First-principles data

- PdNi3GeSi3 (R3, no. 146), uniaxial [11-20] strain of -1%: r2SCAN density of states within about 0.2 eV of the Fermi energy 0.339 states/eV per atom, energy difference ΔE with respect to the unstrained lattice 0.427 meV per atom, applied uniaxial stress (σ > 0 for tension) -1.100 GPa